Computed values

## Ti-Mo-Al compound Ti₂MoAl₃, (100) thin film, thickness: approx. 8 Å, indexing: ordered cell
vdW-DF-cx results
computed E_gap: 0.00 eV

## CsRbTe₃ (cesium rubidium telluride) [Cmc2₁, #36], (1 1 0)-oriented surface, 13.7 Å slab
HSE12 results
computed E_gap: 1.83 eV

## Pt₂Se₃Te [Pm, #6], 2D sheet, number of layers: 1
HSE12s results
computed E_gap: 1.38 eV

## Pt-Ga-Al compound PtGaAl₄ [I4₁/amd, #141], (1 1 0)-oriented surface, 6.3 Å slab
DFT (PBEsol) results
computed E_gap: 0.00 eV